DFT results

Compound, Space group, Method, Remark, Result
Ca2ZrIr3, P63/mmc, r2SCAN meta-GGA, -, G 44.8 GPa; elastic modulus (E) 121 GPa; negative ratio of transverse to axial strain 0.35; ρ_calc 10.7 g/cm³; bulk modulus under hydrostatic loading 137 GPa; universal elastic anisotropy index 1.1
Pt₃Tl₂, "P6₃/mmc, No. 194", r2SCAN meta-GGA, -, d_NN(Pt–Tl) 2.81 angstrom
Ag₃Pd₂Sc₃, "P-62m, No. 189", r2SCAN meta-GGA, "metallic, and in good metals electrons carry most of the heat", B/G 2.75; longitudinal speed of sound 4.40 km/s; v_t 2.18 km/s; mean sound speed 2.44 km/s; θ_D 274 K; κ_min 0.69 W/(m·K)
Al₂B₃HO₈, "Pnma, No. 62", r2SCAN meta-GGA, -, elastic constant C11 30.1 GPa; elastic constant C12 22.9 GPa; elastic constant C13 35.1 GPa; elastic constant C22 219 GPa; elastic constant C23 44.6 GPa; elastic constant C33 53.2 GPa